r2SCAN+rVV10//rev-vdW-DF2 gives the surface reaction CH3CH(CH3)OH(ads) → CH3CH(CH3)O(ads) + H(ads) on Rh(111) precovered with 1.9 ethylcyclopentadienyl groups per nm² (cell cross-section 1.57 nm^2) (remark: the same calculation in rev-vdW-DF2 missed its lab check on clean surfaces' barriers; any barrier to entering the layer is left out; the slab's lower magnetic state isn't used) an energy of the transition state relative to the gas-phase reactant of -0.15 eV.